| crystal | symmetry | system | theory | remark | result |
|---|---|---|---|---|---|
| wurtzite gallium mononitride | - | pair made of a germanium atom occupying a gallium lattice site and a lithium atom occupying a gallium lattice site (GeGa–LiGa), charge +1, spin 1, about C1 symmetry, nucleus: Ga with 4 N at 1.92 to 1.96 Å, 1.94 Å from the atom with the most spin | HSE06 | - | nuclear quadrupole coupling constant (NQCC) of gallium-69 -13.2 MHz; EFG asymmetry (V$_{xx}$ − V$_{yy}$)/V$_{zz}$ 0.69; ∫(ρ↑ − ρ↓) dV over the atom's Voronoi cell -0.006 electrons; atomic s spin population ρ$_{s}$ (PAW sphere) -0.006 electrons; l = 1 component of the spin population in the atom's PAW sphere -0.010 electrons; N$_{d}$↑ − N$_{d}$↓ in the atom's PAW sphere 0.009 electrons |
| reaction Mo(CH2CHCH2)Cp(CO)2* + O* → Mo(CH2CHCH2)Cp(CO)* + CO2* on Mo(111) | - | - | harmonic transition-state theory on r²SCAN+rVV10//rev-vdW-DF2 | the same calculation in rev-vdW-DF2 missed its lab check on barriers; an adsorbate's ring lies on the surface, and has nearly left its metal; the barrier may be far too high, as the path may not begin at the reactant's lowest pose; only an estimate, as no saddle converged | log10 of the reverse rate coefficient in s⁻¹ per surface site at 300 °C, for unit coverages of the reacting species -3.6 |
| single C atom inserted into amorphous MoN | - | single cell, lowest-energy configuration, local environment Mo (2.06, 2.12, 2.16, 2.18, 2.22, 2.31 Å) | r2SCAN | a most stable site has a host atom moved to another place, and a lower one may have been missed; a learned potential made the glass | lowest of the three normal-mode frequencies of carbon in a rigid host 397 cm^-1; ν$_{2}$ of C (fixed host, ν$_{1}$ ≤ ν$_{2}$ ≤ ν$_{3}$) 625 cm^-1; vibration frequency of the stiffest of the three carbon modes in a static host 692 cm^-1 |
| aqueous-phase Si–O bond scission by H$_{3}$PO$_{4}$ + H$_{3}$O⁺ in the SiO$_{2}$ model cluster SiF$_{3}$-OSi(OH)$_{3}$ | - | extra explicit H2O: 3, etchant: 1 mol/L, preassociated, mechanism: associative | ωB97M-V/C-PCM//B3LYP-D4 | this method missed its lab check; the change with temperature is unreliable | log10 of the per-bond transition state theory rate in s⁻¹ at 80 °C with 1 M preformed etchant complex 0.8; log10 of the per-bond transition state theory rate in s⁻¹ at 160 °C with 1 M preformed etchant complex 0.8 |
| a shorted capacitor of polar (Pca21) Hf0.5Zr0.5O2 (001) between W(110) electrodes | - | 8 cation planes thick, ordered alloy, bcc W strained to fit the film, abrupt single-domain model, polarization counted from cubic fluorite, with Sr in place of all the outermost cations and 1 O removed for each outermost cation at its top interface, polarized toward the top interface | TASK on r²SCAN+rVV10 geometries | not checked against measurements; the film became distorted at an interface | out-of-plane E-field in the film (negative if depolarizing) 3.6 MV/cm |
| a bilayer of GaSe-type In2SeTe (Se-In-In-Te from the bottom) on GaSe-type In2SeTe (Te-In-In-Se from the bottom) in AbbA AccA stacking | - | sites lettered from the bottom, anions in capitals | rev-vdW-DF2 | not checked against measurements; sensitive to the choice of valence shells | energy difference from the AbbA BaaB stacking 99.47 meV per unit cell; interlayer separation measured between the facing planes of atoms 3.825 angstrom |
| amorphous organosilica (SiCOH) with a quarter of its siloxane linkages replaced by Si-CH$_{2}$-Si (represented by Si$_{32}$C$_{16}$O$_{48}$H$_{32}$) | - | reaction Si-C + HBr → Si-Br + H-C of one molecule with one Si-C bond, for one representative 1.85 Å Si–C bond, attacked Si coordinated by 2 O and 2 C, leaving C by 2 H and 2 Si, at 110°, 110° and 111° to the breaking bond | r²SCAN+rVV10 | the glass is a bond-switching model | ΔE$_{ZPE}$ (free gas + empty glass → pre-reactive complex) 0.04 eV; transition-state ΔZPE with respect to the free molecule and the bare glass 0.10 eV; ZPE(products) − ZPE(free reactant molecule) − ZPE(empty glass) 0.16 eV |
| cubic IrAl | Pm$\bar{3}$m, No. 221 | cadmium atom occupying an aluminum lattice site (CdAl) | RPBE on r²SCAN geometries | not checked against measurements | solution energy of Cd relative to bulk Cd and bulk Al 2.44 eV |
| decomposition of surface-bound CH$_{3}$CH$_{2}$I to surface-bound CH$_{2}$CH$_{2}$I and H on Rh(111) with 6.0 coadsorbed Cl atoms per nm² | - | supercell area of 1.01 nm² | harmonic transition-state theory on optB88-vdW//rev-vdW-DF2 | the same calculation in rev-vdW-DF2 missed its lab check on clean surfaces' barriers | log₁₀ of the forward rate constant k$_{f}$ (s⁻¹) at 200 °C 0.1; log₁₀ of the forward rate constant k$_{f}$ (s⁻¹) at 300 °C 2.1; log₁₀ of the forward rate constant k$_{f}$ (s⁻¹) at 400 °C 3.6; log10 of the reverse rate coefficient in s⁻¹ per surface site at 300 °C, for unit coverages of the reacting species 8.7 |
| the reaction Ru(cod)(CO)3* → Ru(cyclo[CCH2CH2CHCHCH2CH2CH])(CO)3* + H* on Ru(0001) precovered with 1.3 cod per nm² | - | 1.59 nm² cell, cod: 1,5-cyclooctadiene | harmonic transition-state theory on optB88-vdW//rev-vdW-DF2 | the same calculation in rev-vdW-DF2 missed its lab check on clean surfaces' barriers; an adsorbed state may be short-lived; only an estimate, as no saddle converged; may be too fast, as any rise to the separated fragments isn't counted | log₁₀ of the forward rate constant k$_{f}$ (s⁻¹) at 200 °C 6.4; log₁₀ of the forward rate constant k$_{f}$ (s⁻¹) at 300 °C 7.6; log₁₀ of the forward rate constant k$_{f}$ (s⁻¹) at 400 °C 8.4 |
| third transition state in the aqueous oxidation of the Ge-Ge bond of GeH(GeH3)(OH)-GeH3 (a cluster model of germanium) by H2O2 with HCl | - | 3 further explicit waters, etchant at 1 mol/L, its parts already together, multistep oxidation; at this point: 2 Ge-O bonds form, Ge-Ge breaks, O-O breaks and H transfer | B3LYP-D4/C-PCM | - | d(Ge–Ge) for the bond to the leaving group 2.532 angstrom; magnitude of the imaginary frequency ν‡ 494 cm^-1; d(Ge–O) of the forming bond 3.106 angstrom; ∠(incoming group···central atom–leaving group) 98 deg |
| hexagonal germanium oxide | - | bromine atom occupying an oxygen lattice site (BrO) | HSE06 | a further charge may be stable; this method missed its lab check | lowest stable charge state -1 e |
| the reaction CH3CH(CH3)OH* → CH3CH(CH2)OH* + H* on Ir(111) precovered with 2.9 CH2CHCH2 per nm² | - | 1.03 nm² cell | r²SCAN+rVV10//rev-vdW-DF2 | the same calculation in rev-vdW-DF2 missed its lab check on clean surfaces' barriers; the layer rearranges into a higher form than its reference, and a lower one may exist; any barrier to entering the layer is left out | transition-state energy referenced to the vapor-phase reactant 0.07 eV |
| atomic H adsorbed on Al-terminated Al3Ti(110) precovered with 17.1 Al per nm² | - | 1.4 nm² cell | rev-vdW-DF2 | - | shortest H-Al distance (adsorbate H, surface Al) 1.80 angstrom |
| gaseous Sb(N(CH3)2)2(SiH3) | - | - | ωB97X-D3(BJ) | - | permanent electric dipole moment (μ) 1.15 D |
| amorphous InGaZnO4 with 6.9 OH per nm² | - | C atom (bonded to 3 H and C; one of 4 alike) of intact adsorbed SiH2(NEt2)2, coverage 0.43 per nm² | r²SCAN+rVV10 | one small patch, and a learned potential made the glass; the surface is metastable, as it has a lower form; at best metastable, as a reacted form is lower; a bond of the surface opens | C–H bond length 1.09 angstrom; d_C-C 1.53 angstrom; perpendicular height above the outermost heavy atom of the adsorbate-free substrate 2.9 angstrom |
| one Mn atom adsorbed on the Cu(100) slab with an applied equibiaxial tensile strain of 1.5% | - | - | RPBE | the same calculation in r2SCAN+rVV10 missed its lab check on metal adatoms | adsorption energy relative to the free atom (negative = bound) -2.182 eV |
| 3C-gallium monophosphide | - | pair made of a phosphorus-site vacancy and a hydrogen interstitial defect (V$_{\mathrm{P}}$–H$_{\mathrm{i}}$), charge -1, spin 1/2, about Cs symmetry, nucleus: P with 4 Ga at 2.35 to 2.40 Å, 2.4 Å from the atom with the most spin | HSE06 | the isotropic part lacks core polarization | isotropic component of the phosphorus-31 hyperfine tensor 199 MHz; dipolar ³¹P hyperfine coupling T (A∥ = A$_{iso}$ + 2T) 19.6 MHz |
| amorphous phase of In-Ga-Zn-O with 3:1:2 cation stoichiometry | - | Zn atom (neighbours O at 1.88, 1.92 and 1.94 Å; H at 1.85 Å; nearest metal Ga at 2.88 Å; 1.85 Å from the defect) at an O vacancy holding one H (charge +1; as H on metal; the missing O was bonded to 1 In and 2 Zn; nearest metals Zn at 1.9 Å, Zn at 2.0 Å, In at 2.1 Å, In at 3.3 Å and Ga at 3.4 Å) | HSE06 ΔSCF on r²SCAN geometries | not checked against measurements; a learned potential made the glass; without the cell's charged background, about 0.2 eV higher per unit of positive charge | ΔBE(Zn 2p) relative to the Zn mean in the defect-free film 0.42 eV |
| fluorinated monoclinic HfO$_{2}$($\bar{1}$11) with 18.3 × 10¹⁴ F atoms/cm² | - | one impact of a neutral 50 eV Ar atom, incident along the surface normal, aim point 0.1 Å from the topmost Hf, trajectory 0.54 Å from F (1.8 Å above the top) and 0.10 Å from a top Hf, T = 0 K, depth measured down from the topmost host atom (negative above) | r²SCAN molecular dynamics | the total energy wasn't well conserved; one trajectory, not a mean | kinetic energy of the substrate at t = 0.8 fs 0.00 eV; kinetic energy of the substrate at t = 5 fs 0.00 eV; kinetic energy of the substrate at t = 9.2 fs 0.04 eV; kinetic energy of the substrate at t = 13.7 fs 2.13 eV; kinetic energy of the substrate at t = 16.8 fs 10.06 eV; kinetic energy of the substrate at t = 20.1 fs 22.35 eV |
| amorphous Si3N4 with 4.3 NH2 and 4.3 NH per nm² | - | band of the Si-N stretch of NH bonded to Hf and two Si (one mode per cell) at the reacting site after the step N-H* + Hf(NMe2)4 → N-Hf(NMe2)3* + HNMe2, 1.2 nm² cell | rev-vdW-DF2 | such values missed their lab check in r2SCAN+rVV10; one small patch, and a learned potential made the glass; the product may have lower forms | harmonic wavenumber 768 cm^-1 |
| a-GaZnO (Ga:Zn = 1:2) | - | Zn atom (bonded to 4 O; to 5 O without the defect; 3.34 Å from the defect) at interstitial H (charge -1; as H on metal; nearest metals Zn at 1.7 Å, Zn at 1.8 Å, Zn at 2.7 Å, Zn at 3.0 Å and Zn at 3.3 Å) | HSE06 on r²SCAN geometries | such values missed their lab check; a learned potential made the glass; usually not the lowest form at this charge; includes a lasting rearrangement of the glass | electric quadrupole interaction constant C_Q(⁶⁷Zn) 19.2 MHz |
| amorphous ZnSnO$_{3}$ network | - | reaction Zn-O + H2 → Zn-H + H-O of one molecule with one Zn-O bond, at one 2 Å bond chosen for a low-energy saddle point, where the Zn under attack has 4 O neighbours and the leaving O has 1 Zn and 2 Sn, its other bonds lying at 102° and 117° to this one | rev-vdW-DF2 on r²SCAN+rVV10 geometries | barely checked against measurements; a learned potential made the glass; other bonds change too; probably about 0.2 eV too low, to judge by coupled cluster on molecules; the search is unsure in glasses with a metal; reducing the cations instead may be far more favourable | energy of the transition state with respect to the separated reactants (free molecule and glass) 0.98 eV; reaction barrier measured from the molecule's most stable state beside the bond 0.24 eV |
| Ti(CH3CH(CH3)O)4 adsorbed on Si-terminated C54-TiSi2(111) precovered with 3.3 N(CH3)2 per nm² | - | 1.82 nm² cell | optB88-vdW//rev-vdW-DF2 | the same calculation in rev-vdW-DF2 missed its lab check on clean surfaces; it binds differently on the clean surface | adsorption energy penalty vs. the clean surface (positive = weaker binding) 0.97 eV |